Calculated properties

CuAs2O6 (space group C2/c) by r²SCAN -> net spin moment 0.0 Bohr magnetons per atom